Calculated properties

Crystal & Space group & System & experimental value & Functional & Workfunction [eV] \\
\hline
LaPt intermetallic & Pmma & (001) slab & - & r²SCAN+rVV10 & 2.66 \\
barium magnesium arsenide (BaMgAs) & P4/nmm & (001) slab & - & PBE & 2.84 \\
α-ThSi2 (001) surface & - & - & - & PBE & 4.37 \\
ZrSi2-type HfSi2 (010) surface & - & - & HfSi2 (Cmcm): work function = 4.51 eV (298 K) & PBE & 4.22 \\